clean 4H-SiC(112̄0) surface, Cl atom (bonded to Hf; Cl-Hf 2.32 Å) of intact adsorbed HfCl4, coverage 0.93 per nm²
functional: r²SCAN ΔSCF on r²SCAN+rVV10 geometries
remark: not checked against measurements
core-level Cl 2p3/2 binding-energy shift (relative to Cl bonded to Hf in gaseous HfCl4): -1.35 eV
initial-state part of the Cl 2p3/2 shift (relative to Cl bonded to Hf in gaseous HfCl4): 0.25 eV
final-state (screening) part of the Cl 2p3/2 shift (relative to Cl bonded to Hf in gaseous HfCl4): -1.60 eV

reaction of Al(NH₂)₂F with NH₃ to form Al(NH₂)₃ and HF in the gas phase
functional: collision-limit rate theory on ωB97M-V//ωB97X-D3(BJ)
remark: this method missed its lab check on rates; no saddle was found, and the real rate may be far lower
log10 of an upper bound on the rate constant in cm³ molecule⁻¹ s⁻¹ (100 °C, high-pressure limit): -23.9
log10 of an upper bound on the rate constant in cm³ molecule⁻¹ s⁻¹ (200 °C, high-pressure limit): -20.8
log10 of an upper bound on the rate constant in cm³ molecule⁻¹ s⁻¹ (300 °C, high-pressure limit): -18.8
log10 of an upper bound on the rate constant in cm³ molecule⁻¹ s⁻¹ (400 °C, high-pressure limit): -17.3

thermal Mo(N(CH₃)₂)4/Si₂H₆ ALD process for MoSi₂ on the Si-terminated (112) face of tetragonal MoSi₂, doses: 10 Pa for 2 s then 100 Pa for 10 s, with 5 s purges
functional: a mean-field microkinetic model on rev-vdW-DF2 (worse than guessing on published processes)
remark: this model missed its lab check; growth from the precursor alone may be false; the model has no sink for the precursor's carbon, so any that stays limits growth; saturation is unsure, as dense layers rebuild the surface; unlimited, CVD-like growth from an endless supply of gas, off the film's composition, with solid Mo2C favoured
net Mo growth per cycle (400 °C): 11000 atoms/nm²
net Si growth per cycle (400 °C): 4400 atoms/nm²

zinc-blende GaP (space group F-43m), Mg on Ga's site next to a vacancy of P, charge +1, spin 1/2, about C3v symmetry, nucleus: Ga with 4 P at 2.36 to 2.39 Å, 3.66 Å from the atom with the most spin, mean of 6 alike
functional: DFT-HSE06
remark: this charge is never the stable one; the isotropic part lacks core polarization
principal ⁶⁹Ga hyperfine value (smallest in size): 24.2 MHz
principal ⁶⁹Ga hyperfine value (middle in size): 24.7 MHz
principal ⁶⁹Ga hyperfine value (largest in size): 30.0 MHz

RuSi (space group Pm3̄m), rhodium diffusing by the vacancy mechanism, on Ru's site, paired with a vacancy of Ru, rich limits set by the pure elements or spontaneous vacancies, ignoring other compounds
functional: RPBE on r²SCAN geometries
remark: the same calculation in r2SCAN missed its lab check; an upper bound; sensitive to the numerical settings; diffusion in real samples may be far faster
activation energy of diffusion with equilibrium vacancies (Ru-rich): 4.62 eV
activation energy of diffusion with equilibrium vacancies (Si-rich): 4.15 eV

hexagonal ZnO (P63mc) in which Br substitutes for 1.39% of the O (dopant concentration 5.9×10²⁰ cm⁻³), periodic array of neutral dopants, at the undoped r2SCAN lattice, no spin-orbit coupling
functional: TASK on r²SCAN geometries
remark: the same calculation in HSE06 missed its lab check
rise of the absorption edge (undoped host with as many electrons in rigid bands): 0.882 eV
optical effective mass (undoped host with as many electrons in rigid bands): 0.398 m_e
unscreened plasma energy (undoped host with as many electrons in rigid bands): 1.43 eV

hydroxylated α-cristobalite SiO₂(101) (single silanols, 4.9 OH/nm²), band of the C-C stretch of CH3 bonded to C (mixed with the C-C stretch of CH2 bonded to C and Si; one mode per cell) at the reacting site after the step O-H* + Si(nPr)Cl3 → O-Si(nPr)Cl2* + HCl, 1.6 nm² cell
functional: DFT-PBEsol
remark: not checked against measurements; the product may have lower forms; rough, from few k-points
infrared intensity (per cell, summed over both in-plane directions): 13 km/mol

Re single atom on defective free-standing 1H-WSe₂ monolayer with a seven-atom vacancy (1 W + its 6 Se neighbours)
functional: r²SCAN+rVV10
remark: this method missed its lab check; the empty opening is metastable
binding energy (at its deepest site, against the free atom, positive if bound): 7.73 eV
energy relative to bulk Re (at its deepest site): 0.23 eV
energy relative to an adatom on the pristine sheet (at its deepest site): -6.91 eV

a-Si₃N₄ with 4.3 NH₂/nm² and 4.3 NH/nm², etch step (*N)SiF3 + HF(g) + NH3(g) → *NH + NH3(g) + SiF4(g) (HF breaking the last Si-N back bond, with NH3 as the proton's relay; once the site has reacted with 2 HF), at the Si that starts bonded to F at 1.58, F at 1.58, F at 1.58 and N at 1.67 Å, whose 1.67 Å bond breaks, 1.16 nm² cell
functional: RPBE//r²SCAN+rVV10
remark: not checked against measurements; one patch of a glass that a learned potential made; one site of one small amorphous model; the surface is metastable, as it has a lower form
co-adsorption energy of both molecules before reaction (negative if bound): -0.44 eV

wurtzite AlN, (Va_{N} + Zn_{Al}) complex, charge -2
functional: DFT-r2SCAN
remark: leaves out electrons in basins with no nucleus
Bader charge of N (mean over 2 atoms 3.1 Å from the defect's centre): -2.41 e
Bader charge of Al (mean over 2 atoms 3.2 Å from the defect's centre): 2.41 e
Bader charge of Al (one atom 3.3 Å from the defect's centre): 2.41 e
Bader charge of N (mean over 2 atoms 3.4 Å from the defect's centre): -2.44 e
Bader charge of N (mean over 2 atoms 3.5 Å from the defect's centre): -2.42 e

gas-phase abstraction Si(CH3)3(N(CH3)2) + Cl → Si(CH3)3(N(CH2)(CH3)) + HCl
functional: ωB97M-V//ωB97X-D3(BJ)
reaction enthalpy at 298 K: -54.1 kJ/mol
Gibbs energy of reaction at 100 °C and 1 bar: -66.1 kJ/mol
Gibbs energy of reaction at 200 °C and 1 bar: -69.6 kJ/mol
Gibbs energy of reaction at 300 °C and 1 bar: -73.2 kJ/mol
Gibbs energy of reaction at 400 °C and 1 bar: -76.9 kJ/mol

a-InGaZnO (In:Ga:Zn = 1:4:1), O atom (bonded to 2 Ga and 1 Zn; 3.94 Å from the defect) at an O vacancy (charge 0; the missing O was bonded to 1 In and 2 Ga; nearest metals In at 1.2 Å, Ga at 1.6 Å, Ga at 3.2 Å, Ga at 3.3 Å and Ga at 3.4 Å)
functional: HSE06 on r²SCAN geometries
remark: such values missed their lab check; a learned potential made the glass; includes a lasting rearrangement of the glass
quadrupole coupling C_Q of ¹⁷O: -5.52 MHz